crystal	case	functional	remark	result
amorphous SiO2 film surface with an areal OH density of 4.1/nm²	reaction Mo(CO)6 → Mo(CO)5* + CO at a full inhibitor layer of butyltrihydroxysilane (bound by Si(nBu)(OH)3 + H* → SiC4H11O2* + H2O; 2.8 per nm²), 1.45 nm² surface unit cell	rev-vdW-DF2//r2SCAN+rVV10	not checked against measurements; from a constrained structure, not a true saddle; one patch of a glass that a learned potential made; the slab has a lower form	TS energy relative to separated reactants 1.43 eV; ΔE‡ (from the adsorbed state) 2.01 eV; change in transition-state energy on inhibition, inhibited minus uninhibited, most favourable site on each surface 0.91 eV
Ru (0001), bare	reaction RuCpEt(CO)2 → Ru(C5H5)Et(CO)* + CO* (RuCpEt(CO)2 = dicarbonyl(cyclopentadienyl)(ethyl)ruthenium) at a full inhibitor layer of butanethiol (bound by BuSH → C4H9S* + ½ H2; 5.7 per nm²), less one molecule per cell,, 1.57 nm² surface unit cell	optB88-vdW//r2SCAN+rVV10	not checked against measurements; the inhibitors move aside, over an unknown barrier; the top may be a constrained point on the way into the layer	TS energy relative to separated reactants 0.76 eV; change in transition-state energy on inhibition, inhibited minus uninhibited, most favourable site on each surface 3.32 eV
amorphous Al2O3 film surface with an areal OH density of 7.2/nm²	reaction [C2H5O]* + Mo(cht)(CO)3 → [C2H5O]Mo(cht)(CO)2* + CO (Mo(cht)(CO)3 = tricarbonyl(cycloheptatriene)molybdenum) at a full inhibitor layer of ethanol (bound by EtOH + OH* → C2H5O* + H2O; 5.4 per nm²), 1.11 nm² surface unit cell	r2SCAN+rVV10	not checked against measurements; a spectator ligand has slipped on or left its metal; an unconfirmed saddle; one patch of a glass that a learned potential made; the slab has a lower form	TS energy relative to separated reactants 1.77 eV; ΔE‡ (from the adsorbed state) 2.45 eV
amorphous HfO2 film surface with an areal OH density of 6.7/nm²	reaction O-H* + Hf(NMe2)4 → O-Hf(NMe2)3* + HNMe2 (Hf(NMe2)4 = tetrakis(dimethylamido)hafnium) at a full inhibitor layer of 1,3-dimethylimidazol-2-ylidene (bound by IMe + H* → C5H9N2*; 0.8 per nm²), 1.19 nm² surface unit cell	HSE06-D3(BJ)//r2SCAN+rVV10	not checked against measurements; one patch of a glass that a learned potential made	TS energy relative to separated reactants -1.98 eV; change in transition-state energy on inhibition, inhibited minus uninhibited, most favourable site on each surface 0.07 eV; ΔE, separated reactants → adsorbed products -3.37 eV; overall energy change of reaction from isolated reactants to isolated products -2.32 eV
bare W(110)	reaction Hf(NMe2)4 → C8H23HfN4* + H* (by C-H scission; Hf(NMe2)4 = tetrakis(dimethylamido)hafnium) at a full inhibitor layer of isopropanol (bound by iPrOH → C3H7O* + ½ H2; 4.0 per nm²), less one molecule per cell,, 1.48 nm² cell	r2SCAN+rVV10	not checked against measurements; from a constrained structure, not a true saddle	TS energy relative to separated reactants 0.21 eV; ΔE‡ (from the adsorbed state) 0.93 eV; change in transition-state energy on inhibition, inhibited minus uninhibited, most favourable site on each surface 3.82 eV
H-covered 2×2 GaN(0001) with adsorbed N adatoms	reaction Ga(CH3)3(g) + H* → Ga(CH3)2* + CH4(g) (exchange with a surface group; the molecule's C atom bonds to the surface group's H atom, and the rest of the molecule stays on the surface) at a surface N adatom, surface cell area 1.05 nm²	ωB97M-V//r2SCAN+rVV10	not checked against measurements; a lower path may exist	transition state energy with respect to the isolated reactants 0.69 eV; reverse barrier height with respect to the products in their adsorbed state 1.87 eV
bare Cu(111)	reaction RuCp2 → C10H9Ru* + H* (by C-H scission; RuCp2 = bis(cyclopentadienyl)ruthenium) at a full inhibitor layer of ethanol (bound by EtOH → C2H5O* + ½ H2; 4.7 per nm²), 1.48 nm² cell	optB88-vdW//r2SCAN+rVV10	not checked against measurements; an unconfirmed saddle; the inhibitors move aside, over an unknown barrier	TS energy relative to separated reactants 1.15 eV; ΔE‡ (from the adsorbed state) 1.86 eV; change in transition-state energy on inhibition, inhibited minus uninhibited, most favourable site on each surface 0.75 eV
amorphous Si3N4 with 4.3 NH2 and 4.3 NH per nm²	reaction [C2H3O2]* + Mo(cht)(CO)3 → [C2H3O2]Mo(cht)(CO)2* + CO (Mo(cht)(CO)3 = tricarbonyl(cycloheptatriene)molybdenum) at a full inhibitor layer of acetic acid (bound by AcOH + NH2* → C2H3O2* + NH3; 4.3 per nm²), 1.16 nm² cell	rev-vdW-DF2//r2SCAN+rVV10	not checked against measurements; an unconfirmed saddle; its edge-sharing tetrahedra may be unusually reactive; one patch of a glass that a learned potential made; the slab has a lower form	TS energy relative to separated reactants 1.08 eV; ΔE‡ (from the adsorbed state) 1.84 eV
Pt (111), bare	reaction HfCp2Me2 → Hf(C5H5)2Me* + Me* (HfCp2Me2 = bis(cyclopentadienyl)dimethylhafnium), 1.07 nm² surface unit cell	optB88-vdW//r2SCAN+rVV10	r2SCAN+rVV10 missed its lab check on barriers; a lower path may exist; its electronic state is in doubt	TS energy relative to separated reactants -1.36 eV